| Compound | Symmetry | Case | Theory | E_form [eV] |
|---|---|---|---|---|
| NRuV2 | P6_3/mmc, no. 194 | neutral N vacancy, N-rich | DFT-r2SCAN | 3.08 |